DFT results

Task: estimate the r2SCAN+rVV10 result for wurtzite Al0.67Sc0.33N with Hf on 2.08% of the cation sites and C on 2.08% of the anion sites (stress-free, one quasi-random Al31Sc16HfCN47 cell).
Answer: effective coordination number of N 3.8, mean bond length of N 1.954 Å, effective coordination number of C 4.2 and mean bond length of C 1.997 Å

Q: What does r2SCAN+rVV10 give for layered hexagonal (held flat) AlN with Zn on 25% of the cation sites and W on 8.33% of the cation sites (stress-free, one quasi-random Al32Zn12W4N48 cell) (remark: an electronic state is unsure)?
A: The effective coordination number of N is 4.2 and the mean bond length of N is 1.961 Å.

Q: What does r2SCAN+rVV10 give for Mg-Ti co-doped h-BN-like AlN (25% Mg, 25% Ti of cation sites), constrained to be planar (stress-free, one quasi-random Al24Mg12Ti12N48 cell)?
A: The effective coordination number of N is 4.6 and the mean bond length of N is 1.993 Å.

Task: estimate the r2SCAN+rVV10 result for Ga0.75Sc0.25N in the flat-layer P6_3/mmc-type hexagonal structure (planarity imposed), 8.33% of cation sites occupied by Gd (stress-free, one quasi-random Ga32Sc12Gd4N48 cell).
Answer: effective coordination number of N 3.9 and mean bond length of N 2.039 Å